Q: What does PBE+D4 give for a 2D sheet of zinc mercury bromide ZnHgBr4?
A: The harmonic average of the effective mass of holes over crystal directions is 0.776 mₑ.

Task: estimate the PBE result for monoclinic ZrO2 in P21/c (remark: doubtful).
Answer: harmonic average of the effective mass of holes over crystal directions 2.529 mₑ

Task: estimate the PBEsol result for Al5As4Sb in R3m (uniaxial [0001] strain of -0.8%).
Answer: harmonic average of the effective mass of holes over crystal directions 0.271 mₑ, strain-induced change in total energy 0.587 meV per atom and uniaxial tensile stress (negative in compression) -0.937 GPa

Q: What does mBJ give for InB3N4 in Imm2 (pressurized to 3 GPa) (remark: doubtful)?
A: The harmonic average of the effective mass of holes over crystal directions is 0.749 mₑ.

Task: estimate the PBEsol result for cerussite (PbCO3) in Pnma.
Answer: harmonic average of the effective mass of holes over crystal directions 1.669 mₑ

Task: estimate the r2SCAN result for WMo3S3Te5 in Pm ((001) in-plane biaxial strain of +0.8%).
Answer: harmonic average of the effective mass of holes over crystal directions 1.500 mₑ

Q: What does GFN1-xTB (tight binding) give for the hafnium titanium oxide HfTi3O8 in C2/m (uniaxial [001] strain of -1.5%)?
A: The harmonic average of the effective mass of holes over crystal directions is 0.793 mₑ, the strain-induced change in total energy is 0.852 meV per atom and the uniaxial tensile stress (negative in compression) is -1.833 GPa.

Task: estimate the PBE result for YInSi2O7 in C2 (remark: doubtful).
Answer: harmonic average of the effective mass of holes over crystal directions 2.562 mₑ